Simulation summary

Na8Mo2N4SO3 (space group P1) by HSE → theoretical band-gap energy 3.43 eV